Simulation summary

According to r2SCAN, Fe–Co–B–P metallic glass (42 at.% Fe, 21 at.% Co, 15 at.% B and 22 at.% P) (remark: a learned potential made the glass) has a density ρ of 6.925 g/cc, an average atomic coordination of 11.1, a mean nearest-neighbour bond distance of 2.424 Å and an E_form of -0.134 eV/atom.

According to a learned potential, a-Ge–Si–As–Se (6 at.% Ge, 13 at.% Si, 24 at.% As and 57 at.% Se) has a density ρ of 3.741 g/cc, an atomic density of 31.73 atoms/nm³ and an average coordination number Z of 2.625.

According to r2SCAN with HSE06's shift, amorphous Hf70La23Y7 oxynitride with 43% N (remark: a learned potential made the glass) has a theoretical optical band gap Eg from the Tauc plot of 3.29 eV and a real part of the refractive index at 633 nm of 2.384.

At the r2SCAN+rVV10 level, a-HfSiSrOx (Hf:Si:Sr = 57:35:8) (remark: a learned potential made the glass) shows a density ρ of 6.463 g/cc, a tensile modulus of 105 GPa, an average cation CN of 5.57, a mean nearest-neighbour bond distance of 2.037 Å and an E_form of -3.42 eV/atom.

According to r2SCAN, a-HfTaZrOx (Hf:Ta:Zr = 76:19:5) (remark: a learned potential made the glass) has a static dielectric constant ε0 of 19.0.

At the r2SCAN level, amorphous Ge35Te34Se31 (remark: a learned potential made the glass) shows a static dielectric constant ε0 of 18.7.

At the r2SCAN level, Zr–Ti metallic glass (67 at.% Zr and 33 at.% Ti) (remark: a learned potential made the glass) shows a density ρ of 5.991 g/cc, an average atomic coordination of 12.2, a mean nearest-neighbour bond distance of 3.106 Å and an E_form of 0.136 eV/atom.

According to r2SCAN, a-Si-Zr-La-O-N (cation ratio Si:Zr:La = 66:19:15, N/(N+O) = 0.16) (remark: a learned potential made the glass) has a static dielectric constant ε0 of 10.6.